First-principles data

Task: estimate the DFT (r2SCAN) result for V2ZnCuO7 [C2].
Answer: vibrational free energy (50 K) 71 meV/atom, vibrational free energy (100 K) 69 meV/atom, vibrational free energy (200 K) 59 meV/atom, vibrational free energy (298 K) 41 meV/atom, vibrational free energy (600 K) -48 meV/atom and vibrational free energy (1000 K) -221 meV/atom

Q: What does DFT (r2SCAN) give for PtLaGe2 [Cmcm]?
A: The vibrational free energy (50 K) is 24 meV/atom, the vibrational free energy (100 K) is 19 meV/atom, the vibrational free energy (200 K) is -5 meV/atom, the vibrational free energy (298 K) is -41 meV/atom, the vibrational free energy (600 K) is -193 meV/atom and the vibrational free energy (1000 K) is -454 meV/atom.